First-principles data

We ran r²SCAN+rVV10 on EtNH2 adsorbed on bare Ru(0001) (adsorbed without dissociation, 0.99/nm²) (remark: this method missed its lab check) and found that its adsorbate binding energy E_b (more negative = stronger binding) is -1.58 eV. We ran DFT-r2SCAN on a complex of the silicon vacancy and a substitutional phosphorus impurity at the silicon site in quartz (silica) (P3₂21) (charge state -3) (remark: such values missed their lab check; an unsure alignment) and found that its initial-state O 1s core-level binding energy shift relative to the pristine crystal for an atom 1.0 Å from the defect center is -2.53 eV, its initial-state O 1s core-level binding energy shift relative to the pristine crystal for an atom 2.0 Å from the defect center is -2.49 eV, its initial-state O 1s core-level binding energy shift relative to the pristine crystal for an atom 2.4 Å from the defect center is -3.70 eV, its initial-state O 1s core-level binding-energy shift relative to the perfect crystal (single atom 2.9 Å from the defect center, lower value of the 2 inequivalent sites at that distance) is -5.76 eV, its initial-state O 1s core-level binding energy shift relative to the pristine crystal for an atom 2.9 Å from the defect center (higher value of 2 inequivalent site types at that distance) is -3.41 eV and its initial-state O 1s core-level binding energy shift relative to the pristine crystal for an atom 3.0 Å from the defect center is -2.20 eV. When the gas-phase dissociative ionization e⁻ + SiH2(iPr) → SiH(iPr) + H⁺ + 2 e⁻ is calculated with PBE0-D3(BJ)//ωB97X-D3(BJ) (remark: not checked against measurements), the thermodynamic threshold (T = 0 K) is 16.53 eV. When the reaction HfCpCl3 → Hf(C5H5)Cl2* + Cl* (HfCpCl3 = trichloro(cyclopentadienyl)hafnium) at a full inhibitor layer of acetylacetone (enol) (bound by Hacac → C5H7O2* + ½ H2; 2.7 per nm²), less one molecule per cell, on bare (110) face of tungsten (10 Pa gas pressure, 1.48 nm² cell) is calculated with transition-state theory on rev-vdW-DF2//r²SCAN+rVV10 (remark: not checked against measurements; the product can fall back, so it assumes a further step that takes 1 s; with estimated vibrations), the base-10 logarithm of the per-site net rate in s⁻¹ at 150 °C, assuming no competing reactions is -2.1, the base-10 logarithm of the per-site net rate in s⁻¹ at 250 °C, assuming no competing reactions is -1.7 and the base-10 logarithm of the per-site net rate in s⁻¹ at 350 °C, assuming no competing reactions is -1.4. We ran LAK ΔSCF on r²SCAN geometries on a Ga atom (neighbours O at 1.84, 1.90, 1.91, 1.97 and 2.15 Å; nearest metal Zn at 2.93 Å) in amorphous InGaZnO₄ quenched at 270 K/ps (quenched structure 3, no defects) (remark: not checked against measurements; a learned potential made the glass) and found that its gallium 2p core-level binding energy minus its mean value in the film without defects is -0.17 eV. We ran HISS on a substitutional selenium impurity at the carbon site in 4H-silicon carbide (at the h site of C, total magnetic moment 1 μ_B for q = +1 and 0 μ_B for q = 0) (remark: from an extrapolated curve; such barriers missed their lab check, and real ones can be far lower) and found that its classical electron capture barrier at charge +1 from the configuration coordinate diagram is 0.01 eV. We ran r²SCAN on r²SCAN+rVV10 geometries on a Br atom (in Br3Hf; bonded to Hf, and to Hf of the surface; Br-Hf 2.66 Å, Br-surface Hf 2.87 Å) of the adsorbed product of the step O-H* + HfBr4 → O-HfBr3* + HBr on hydroxyl-covered monoclinic HfO₂(1̄11) with OH densities of 2.3 nm⁻² (terminal) and 2.3 nm⁻² (bridging) (surface coverage 0.76 nm⁻²) (remark: the product may have lower forms) and found that its Q_Bader of Br (ground state) is -0.63 e, its net Bader charge of the core-ionized bromine atom, core-hole charge included is 0.07 e and its extra electrons in the adsorbate's Bader volumes with the core hole relative to the ground state (overestimate of charge transfer) is 0.23. When the reaction N-H* + GaMe3 → N-GaMe2* + CH4 (first ligand exchange) on GaN(10-10), with one NH2 on each top Ga and one H on each top N (0.99 nm² cell) is calculated with r²SCAN+rVV10 (remark: this method missed its lab check on barriers; a higher saddle may lie on the way), the energy barrier measured from the adsorbed state is 1.43 eV, the apparent activation energy (TS relative to the separated reactants) is 0.24 eV, the backward barrier from the adsorbed products is 1.81 eV and the energetic span δE, max(E_j − E_i) with state j after state i, desorption included is 1.43 eV. When interstitial H near the pseudomorphic Al₀.₂₅Ga₀.₇₅As/GaAs(001) interface (5.6 Å into the Al0.25Ga0.75As from interface 1, bonded to 1 As + 1 Ga at charge +1, bonded to 1 Al at charge -1, Fermi level at the VBM of GaAs, against H2 molecules) is calculated with DFT-r2SCAN (remark: one site in one model; not checked against measurements), the formation energy for a defect charge of +1 is 1.01 eV, the formation energy for a defect charge of 0 is 1.91 eV and the formation energy for a defect charge of -1 is 1.95 eV. We ran DFT-PBEsol on BeZrSi (P6₃/mmc) (at the r2SCAN equilibrium geometry) and found that its a-axis ρ₀λ figure of merit in the constant-mean-free-path approximation is 42.8 ×10⁻¹⁶ Ω m², its resistivity–mean free path product for transport along c, constant-λ approximation is 38.5 ×10⁻¹⁶ Ω m² and its resistivity times electron mean free path (same λ for all states, from the directional mean of the conductivity) is 41.3 ×10⁻¹⁶ Ω m². We ran B2GP-PLYP-D3(BJ)//ωB97X-D3(BJ) on the polar dissociation of an isolated RuO₂(OH) molecule to RuO(OH)⁺ and O⁻ by electron impact (remark: not checked against measurements) and found that its thermodynamic threshold (T = 0 K) is 11.89 eV. When S on the Al site at the coincidence interface between Al₃Sc(111) and N-terminated TaN(0001) in the WC structure (A = 0.87 nm² per solute, coincidence lattice of 1:4 surface meshes, azimuthal rotation 0°, TaN strained by -1.6% and -1.6%) is calculated with DFT-r2SCAN (remark: not checked against measurements; an idealized interface, with no sites tried inside the TaN; the fracture surfaces are metastable; the conductor would break within itself first), the solute energy on the TaN fracture surface minus that on a substitutional site in bulk Al₃Sc is -0.53 eV.